Q: What does r2SCAN+rVV10 give for ordered K0.25Na0.5Li0.25Br (Cmcm)?
A: The magnitude of the Na quadrupole coupling constant is 0.685 MHz, the highest ν_NQR(Na) is 0.345 MHz, the EFG Vzz (Li) is -0.011 ×10²¹ V/m², the EFG asymmetry parameter η at the Li site is 0.47, the magnitude of the Li quadrupole coupling constant is 0.011 MHz and the highest ν_NQR(Li) is 0.006 MHz.